{"formula": "Ga₂O₃ (amorphous)", "case": "Ga atom (bonded to 5 O; 3.43 Å from the defect) at interstitial H (charge -1; as H on metal; nearest metals Ga at 1.6 Å, Ga at 1.8 Å, Ga at 2.8 Å, Ga at 2.9 Å and Ga at 3.0 Å)", "xc": "HSE06 on r2SCAN geometries", "remark": "such values missed their lab check; a learned potential made the glass; usually not the lowest form at this charge", "quadrupole coupling C_Q of ⁷¹Ga [MHz]": -15.9}
{"formula": "InGaZnO₄", "sg": "P2/m", "case": "N at an interstitial site, Ga and Zn ordered in rows, charge 0, spin 1/2, about Cs symmetry, nucleus: Zn with 4 O at 1.96 to 1.99 Å, 3.22 Å from the atom with the most spin, mean of 2 alike", "xc": "HSE06", "remark": "the isotropic part lacks core polarization", "principal ⁶⁷Zn hyperfine value (smallest in size) [MHz]": -0.19, "principal ⁶⁷Zn hyperfine value (middle in size) [MHz]": -0.57, "principal ⁶⁷Zn hyperfine value (largest in size) [MHz]": -0.71}
{"formula": "amorphous In-Zn oxide (In:Zn = 2:1)", "case": "Zn atom (neighbours O at 1.97, 1.98 and 2.01 Å; H at 1.78 Å; nearest metal Zn at 3.00 Å; 1.78 Å from the defect) at an O vacancy with one H 2.7 Å away (charge -1; as H on metal; the missing O was bonded to 3 In and 1 Zn; the metals nearest to the vacant site are In at 1.5 Å, In at 2.1 Å, Zn at 2.2 Å, In at 2.4 Å and In at 3.7 Å)", "xc": "LAK ΔSCF on r2SCAN geometries", "remark": "not checked against measurements; a learned potential made the glass; it may ionize in a larger cell; metals trap two of the electrons, and in HSE06 such forms are almost never as stable as charge +1; without the cell's charged background, about 0.2 eV higher per unit of positive charge", "core-level Zn 2p binding-energy shift (relative to its element's mean in the defect-free film) [eV]": 0.23}
{"formula": "OH- and H-passivated Ge(100)-2×1 (one of each per dimer, OH lining one side of the row and H the other)", "case": "N atom (in C6H18N3Ti; bonded to 2 C and Ti; accepting an H bond from O; one of 3 alike) of the adsorbed product of the step O-H* + Ti(NMe2)4 → O-Ti(NMe2)3* + HNMe2, coverage = 0.78/nm2", "xc": "PBEsol ΔSCF on r2SCAN+rVV10 geometries", "remark": "its lab check passed, but had no case like this; the product may have lower forms", "core-level N 1s binding energy (from the vacuum level of the adsorbate-free surface, calibrated to one measured line) [eV]": 402.61}
{"formula": "bilayer of GaSe-type In2SSe (Se-In-In-S from the bottom) on GaSe-type In2SSe (S-In-In-Se from the bottom) in AbbA AccA stacking", "case": "stacking listed bottom to top, anions in uppercase", "xc": "optB86b-vdW", "remark": "not checked against measurements; sensitive to the choice of valence shells", "energy relative to AbbA BaaB stacking [meV per unit cell]": 81.51, "interlayer spacing between the facing atomic planes [Å]": 3.742}
{"formula": "heavily selenium-doped InN (P63mc, 6.25% of the nitrogen replaced, 2.0×10²¹ dopant atoms/cm³)", "case": "periodically repeated neutral dopants, lattice constants fixed at the undoped r2SCAN values, no SOC", "xc": "LAK on r2SCAN geometries", "remark": "not checked against measurements", "band velocity relative to the undoped band's (corrected for the array's band folding, at the Fermi surface)": 0.99, "spectral weight kept by the unfolded band (at the Fermi surface) [%]": 88, "share of the band on Se (at the Fermi surface) [%]": 1.5, "share of the band on the replaced atom before doping (at the Fermi surface) [%]": 3.7}
{"formula": "hydroxylated bixbyite Y2O3(111), with 3.1 bridging OH per nm²", "case": "surface Y atom (bonded to 5 O, and to Cl of the adsorbate; 1.2 Å below the adsorbate-free surface's top heavy atom) beside reacted HfCl4 (split into Cl3Hf (on O and Y) and Cl (on Y)), coverage 0.52 per nm²", "xc": "HSE06 ΔSCF on r2SCAN+rVV10 geometries", "remark": "its lab check passed, but had no case like this; other products may be lower; less sure for a transition metal in a compound", "core-level Y 3d5/2 binding-energy shift (relative to the substrate's own line) [eV]": 0.16}
{"formula": "Zn₀.₆₇Mg₀.₃₃O with 8.33% cation-site Sc doping compensated by 4.17% cation-site vacancies in the layered-hexagonal (h-BN-type) phase, layers held planar", "case": "stress-free, Zn₂₆Mg₁₆Sc₄O₄₈ SQS supercell, one configuration", "xc": "LDA", "remark": "not checked against measurements", "energy relative to the wurtzite phase [meV per formula unit]": -5.4}
{"formula": "reaction between adsorbed Al(CH₃CH(CH₂)CH₃)3 and adsorbed NiCl₂ yielding Al(CH₃CH(CH₂)CH₃)3Cl and NiCl adsorbates on aluminum-terminated Ni₂Al₃(10-11)", "xc": "rev-vdW-DF2", "remark": "this method missed its lab check; the barrier may be far too high, as the path may not begin at the reactant's lowest pose; only an estimate, as no saddle converged", "activation barrier from the separately adsorbed reactants [eV]": 0.53}
{"formula": "reaction Si2H6* → SiH3SiH2* + H* on Si-terminated PtSi(011) (axes b < a < c) precovered with 3.8 CH3 per nm²", "case": "1.58 nm² of surface per periodic cell", "xc": "optB88-vdW//rev-vdW-DF2", "remark": "the same calculation in rev-vdW-DF2 missed its lab check on clean surfaces' barriers", "activation barrier from the adsorbed reactant [eV]": 0.36, "reverse activation barrier from the separately adsorbed products [eV]": 1.58, "energy of the transition state less that on the clean surface, both relative to the gas [eV]": -0.07}
{"formula": "amorphous Zn2SiO4", "case": "reaction Zn-O + HF → Zn-F + H-O of one molecule with one Zn-O bond, at one 2.04 Å bond picked for a low transition state, with the attacked Zn bonded to 5 O, and the leaving O to 1 Si and 2 Zn at angles of 104° and 125° to the bond", "xc": "PBE0-D3(BJ) on r2SCAN+rVV10 geometries", "remark": "a learned potential made the glass", "calculated gap of the cell at Γ (before the molecule comes) [eV]": 4.85}
{"formula": "F-covered Si(100)-p(2×1) with all dimers doubly occupied (one F per dimer Si)", "case": "Si atom (in H8NSi3; bonded to 3 H and N; one of 2 alike) of reacted trisilylamine (split into FH8NSi3 (with F from the slab, with no bond to the surface) and H (on Si)), coverage = 0.85/nm2", "xc": "r2SCAN ΔSCF on r2SCAN+rVV10 geometries", "remark": "not checked against measurements; other products may be lower", "core-level Si 2p3/2 binding-energy shift (relative to Si bonded to 3 H and N in gaseous SiH3(NSi2H6)) [eV]": -0.31, "initial-state part of the Si 2p3/2 shift (relative to Si bonded to 3 H and N in gaseous SiH3(NSi2H6)) [eV]": 0.84, "final-state (screening) part of the Si 2p3/2 shift (relative to Si bonded to 3 H and N in gaseous SiH3(NSi2H6)) [eV]": -1.15}
{"formula": "HfO₂", "sg": "Pca2₁", "case": "defect pair of Sc on the Hf site and F on the O site, charge -1, spin 1/2, on the O site with 3 Hf at a mean 2.10 Å, about C1 symmetry, nucleus: Hf with 7 O at 2.06 to 2.25 Å, 3.44 Å from the atom with the most spin", "xc": "DD-PBE0 on HSE06 geometries", "remark": "this charge is never the stable one; the electron may be partly the host's own", "net spin on the atom (in its Voronoi cell) [electrons]": 0.063}
{"formula": "amorphous InGaZnO_x (In/Ga/Zn molar ratio 1/1/2)", "case": "O atom (bonded to 1 Ga and 2 Zn; 3.23 Å from the defect) at an O vacancy holding one H (charge -1; as H on metal; the missing O was bonded to 1 Ga and 2 Zn; nearest metals Zn at 1.6 Å, Ga at 1.7 Å, Zn at 2.1 Å, Zn at 3.2 Å and Ga at 3.3 Å)", "xc": "r2SCAN", "remark": "not checked against measurements; a learned potential made the glass; it may ionize in a larger cell; metals trap two of the electrons, and in HSE06 such forms are almost never as stable as charge +1; without the cell's charged background, about 0.2 eV higher per unit of positive charge; with the core hole its sign may differ", "initial-state O 1s binding-energy shift (relative to its element's mean in the defect-free film) [eV]": -0.14, "initial-state O 1s binding-energy shift (relative to the same atom without the defect) [eV]": 0.07}
{"formula": "Nb substituting for one Co atom at a depth of 3.8 Å in Co/Si-terminated CoSi₂(110)", "xc": "rev-vdW-DF2", "remark": "this method missed its lab check on pure metals; metastable, as the impurity lies lower away from the site", "substitution energy (Nb taken from solid Nb, Co returned to ferromagnetic solid Co) [eV]": 2.30}
{"formula": "amorphous Y2Si2O7", "case": "one N2 molecule, at one cell's bottleneck, in a ring of 2 Y, 3 Si and 5 O atoms, centred 1.71 Å from the nearest atom of the undisturbed glass, closest contact N to O 2.18 Å, at the transition state", "xc": "r2SCAN+rVV10", "remark": "a learned potential made the glass", "harmonic wavenumber of the guest with the glass held still (highest mode) [cm-1]": 2470, "harmonic wavenumber of the guest with the glass held still (2nd highest mode) [cm-1]": 430, "harmonic wavenumber of the guest with the glass held still (3rd highest mode) [cm-1]": 350, "harmonic wavenumber of the guest with the glass held still (4th highest mode) [cm-1]": 290, "harmonic wavenumber of the guest with the glass held still (5th highest mode) [cm-1]": 210}
{"formula": "amorphous InGaZnO_x (In/Ga/Zn molar ratio 3/1/1)", "case": "In atom (bonded to 6 O; 2.68 Å from the defect) at interstitial H (charge -1; as H on metal; nearest metals In at 1.8 Å, In at 2.3 Å, In at 2.7 Å, In at 3.0 Å and Ga at 3.2 Å)", "xc": "r2SCAN", "remark": "not checked against measurements; a learned potential made the glass; usually not the lowest form at this charge; without the cell's charged background, about 0.2 eV higher per unit of positive charge; with the core hole its sign may differ", "initial-state In 1s binding-energy shift (relative to its element's mean in the defect-free film) [eV]": -0.32, "initial-state In 1s binding-energy shift (relative to the same atom without the defect) [eV]": 0.11}
{"formula": "amorphous indium-zinc oxide (1:3 In:Zn)", "case": "Zn atom (bonded to 4 O; 3.19 Å from the defect) at an O vacancy holding one H (charge -1; as H on metal; the missing O was bonded to 1 In and 3 Zn; nearest metals Zn at 1.9 Å, Zn at 2.1 Å, Zn at 2.1 Å, In at 2.2 Å and Zn at 3.1 Å)", "xc": "HSE06 on r2SCAN geometries", "remark": "such values missed their lab check; a learned potential made the glass; it may ionize in a larger cell; metals trap two of the electrons, and in HSE06 such forms are almost never as stable as charge +1", "quadrupole coupling C_Q of ⁶⁷Zn [MHz]": -21.2}
{"formula": "interstitial H atom in the vicinity of the a-La₂O₃/a-SiO₂ interface", "case": "z = 3.5 Å into a-SiO₂ (z = 0 at interface 2), nearest bonded atoms 1 O at q = +1 and 1 Si at q = -1", "xc": "HSE06", "remark": "one site in one model; a metastable level; not converged with the cell's size; its depth differs with its charge; this method missed its lab check", "transition level above valence band of amorphous La2O3 (0/-1) [eV]": 1.00, "transition level below conduction band of amorphous La2O3 (0/-1) [eV]": 3.72, "transition level above valence band of amorphous SiO2 (0/-1) [eV]": 3.20, "transition level below conduction band of amorphous SiO2 (0/-1) [eV]": 4.27}
{"formula": "amorphous InGaZnO_x (In/Ga/Zn molar ratio 2/3/1)", "case": "In atom (bonded to 5 O; to 6 O without the defect; 3.16 Å from the defect) at interstitial H (charge -1; as a hydroxyl; nearest metals In at 2.6 Å, In at 2.7 Å, In at 2.7 Å, In at 2.8 Å and In at 2.9 Å)", "xc": "LAK on r2SCAN geometries", "remark": "such values missed their lab check, which had only other elements; a learned potential made the glass; it may ionize in a larger cell; metals trap two of the electrons, and in HSE06 such forms are almost never as stable as charge +1; includes a lasting rearrangement of the glass; the sign means little, as η is near 1", "quadrupole coupling C_Q of ¹¹⁵In [MHz]": 175}
{"formula": "amorphous Ga-Zn oxide (Ga:Zn = 5:1)", "case": "Ga atom (with a share of the trapped electrons; neighbours O at 1.87, 1.90 and 1.91 Å; nearest metal Ga at 2.65 Å; 1.56 Å from the defect) at an O vacancy (charge 0; the missing O was bonded to 3 Ga; nearest metals Ga at 1.5 Å, Ga at 1.6 Å, Ga at 2.2 Å, Ga at 3.1 Å and Zn at 3.5 Å)", "xc": "LAK on r2SCAN geometries", "remark": "such values missed their lab check; a learned potential made the glass", "quadrupole coupling C_Q of ⁷¹Ga [MHz]": -17.8, "field-gradient asymmetry η": 0.63}
{"formula": "InGaZnO4 (R3m) with Ta on 11.1% of the Ga sites (1.4×10²¹ cm⁻³)", "case": "crystal with Ga and Zn in separate layers, periodic array of neutral dopants, at the undoped r2SCAN lattice, site symmetry m, no spin-orbit coupling", "xc": "TASK on r2SCAN geometries", "remark": "not checked against measurements; another form is close in energy, and other methods may prefer it", "mean energy of the third-lowest Ta d level in the conduction band (above the valence band edge) [eV]": 5.24, "bottom of the third-lowest Ta d level in the conduction band (above the valence band edge) [eV]": 5.04, "top of the third-lowest Ta d level in the conduction band (above the valence band edge) [eV]": 5.45, "filling of the third-lowest Ta d level in the conduction band [%]": 0.0, "share on Ta of the third-lowest Ta d level in the conduction band [%]": 55}
{"formula": "amorphous indium-gallium oxide (1:2 In:Ga)", "case": "O atom (bonded to 3 Ga; to 1 In and 3 Ga without the defect; 2.59 Å from the defect) at an O vacancy holding one H (charge -1; as H on metal; the missing O was bonded to 2 In and 1 Ga; nearest metals In at 1.6 Å, Ga at 1.8 Å, In at 2.5 Å, Ga at 3.1 Å and Ga at 3.3 Å)", "xc": "HSE06 on r2SCAN geometries", "remark": "such values missed their lab check; a learned potential made the glass; metals trap two of the electrons, and in HSE06 such forms are almost never as stable as charge +1", "quadrupole coupling C_Q of ¹⁷O [MHz]": 3.94}
{"formula": "Co", "sg": "Fm-3m", "case": "under (111)[-1-12] shear, all other stress components relaxed", "xc": "r2SCAN", "remark": "the same calculation in PBEsol missed its lab check; the functionals may not fail in the same way; in PBEsol an instability sets in before the peak", "ideal shear strength (first peak of the true stress) [GPa]": 15.2}